Simulation summary

Compound & Symmetry & System & Method & Remark & Surface energy σ [J m⁻²] \\
\hline
In$_{2}$CTe & No. 160 & (11$\bar{2}$0) surface plane, 5.9 Å film & LDA & doubtful: it includes the strain energy of another functional's geometry & 0.75 \\
EuGe2 & P6/mmm & (11-20) surface, 4.4 Å film & MACE-MPA-0 (machine-learned potential) & - & 0.66 \\
TiNbGe4 & Amm2 & (010) surface, 7.4 Å film & PET-OMat-S (machine-learned potential) & - & 1.33 \\
In$_{2}$AuSb$_{3}$ & No. 44 & (010) surface plane, 7.0 Å film & PBEsol & - & 0.53 \\